DFT results

hybrid DFT (HSE06) predicts that the Ir-Ni-Cu compound IrNiCu (I4mm, No. 107) has a mean atomic volume of 12.3 Å³ per atom.